Q: What does ωB97X-D3(BJ) give for the gas-phase reaction SiF₃NH₂ + NH₃ → SiF₂(NH₂)₂ + HF?
A: The Si-N bond length in the first product (bond formed by the reaction) is 1.69 Å, the Si–N Mayer bond order in the first product (new bond) is 1.26, the first product's Hirshfeld charge on silicon is 0.55 e, the H-F distance (new bond, second product) is 0.93 Å and the H-F Mayer BO (bond formed, product 2) is 0.97.

Q: What does B3LYP-D4/C-PCM give for the third TS of the Si-N hydrolysis of SiF₃-N(SiH₃)₂ (Si3N4 cluster model) in water (1 further explicit water, in pure water, associative path; at this point: Si-N breaks)?
A: The internuclear distance of the scissile Si–N bond to the leaving group is 2.417 Å and the magnitude of the imaginary wavenumber is 74 cm-1.